{"formula": "a Si dangling bond (backed by two Si and one Ge) near the interface of SiO2 on Si0.75Ge0.25(110) strained to Si", "case": "0.9 Å into the Si0.75Ge0.25 from interface 2", "xc": "HISS", "remark": "one site in one model; one charge is only metastable; the same calculation in HSE06 failed its lab check on Si and SiC", "E_t − E_v (0/-1), Si0.75Ge0.25 [eV]": 1.21}